r²SCAN gives Cd(In) (site 4 of 4) in ordered In0.8Ga0.2As (#8) (1/12 substitution) a calculated E_gap (HOMO-LUMO) of 0.000 eV.